{"formula": "PdPtSi2", "sg": "Pmn21", "case": "+2% biaxial strain in the (001) plane", "xc": "DFT-PBE", "density of states within about 0.2 eV of the Fermi level [states/eV per atom]": 0.252, "energy relative to the unstrained cell [meV/atom]": 7.901, "mean in-plane stress, positive in tension [GPa]": 4.256}
{"formula": "HgZn3S2Se2", "sg": "P3m1", "xc": "DFT-PBEsol", "remark": "without LO-TO splitting", "highest zone-center phonon [cm⁻¹]": 329}